Computed values

compound	space group	case	method	remark	result
V3Ta5	P4/mmm	-	PET-OMat-S (machine-learned potential)	-	lowest zone-centre optic mode frequency (negative when imaginary) 29.83 cm⁻¹
half-Heusler HfRhAs	F-43m	-	GGA-PBEsol	-	lowest zone-centre optic mode frequency (negative when imaginary) 178.2 cm⁻¹
rhombohedral Yb$_{2}$BiTe	R-3m, #166	-	HSE	-	lowest zone-centre optic mode frequency (negative when imaginary) 65.74 cm⁻¹
trigonal HfPt$_{2}$Se$_{5}$Te	P3m1, #156	under biaxial strain of -2.4% in the (0001) plane, other dimensions fixed	rVV10	-	lowest zone-centre optic mode frequency (negative when imaginary) 24.88 cm⁻¹
tetragonal MgBeGe$_{2}$P$_{4}$	I-4, #82	-	PET-OMAD-S (machine-learned potential)	-	lowest zone-centre optic mode frequency (negative when imaginary) 109.9 cm⁻¹
tetragonal Be$_{5}$Se$_{2}$Te$_{3}$	I-4m2, #119	-	GFN1-xTB (tight binding)	-	lowest zone-centre optic mode frequency (negative when imaginary) 83.56 cm⁻¹
hexagonal In$_{2}$O$_{3}$	P6$_{3}$/mmc, #194	-	MACE-MPA-0 (machine-learned potential)	-	lowest zone-centre optic mode frequency (negative when imaginary) 65.81 cm⁻¹
tetragonal RbKCdS$_{2}$	I-4m2, #119	-	PET-OMat-S (machine-learned potential)	-	lowest zone-centre optic mode frequency (negative when imaginary) -48.84 cm⁻¹
orthorhombic TiMo$_{2}$	Cmmm, #65	lattice fixed to that of TiNb$_{2}$	r²SCAN	-	lowest zone-centre optic mode frequency (negative when imaginary) 109.1 cm⁻¹
Au4CuGaAs	P4/mmm, No. 123	-	HSE	doubtful: it relaxed to a cell whose proportions differ from the given one's by over 8%	lowest zone-centre optic mode frequency (negative when imaginary) 32.31 cm⁻¹
orthorhombic MgCd$_{2}$Zn$_{2}$Te$_{5}$	Imm2, #44	-	r²SCAN	-	lowest zone-centre optic mode frequency (negative when imaginary) 31.33 cm⁻¹; orientationally averaged electronic relative permittivity ε$_{r}$,∞ 7.051; n$_{avg}$ (long-wavelength limit, mean over directions) 2.655
Mo2CSi	Pmm2	-	GGA-PBEsol	-	lowest zone-centre optic mode frequency (negative when imaginary) 134.2 cm⁻¹; total EPC strength λ 0.514; average distance an electron travels between collisions at 300 K 4.958 nm